DFT results

r2SCAN ΔSCF on r2SCAN+rVV10 geometries predicts that an F atom (bonded to Ta; F-Ta 1.87 Å; one of 4 alike) of intact adsorbed TaF5 on Si(100)-(2×1):H with H–Si–Si–H dimers (at a coverage of 0.85/nm²) (remark: not checked against measurements) has an initial-state term of the F 1s core-level binding-energy shift relative to F with an Ta neighbour in gaseous TaF₅, averaged over 5 such atoms of -0.85 eV.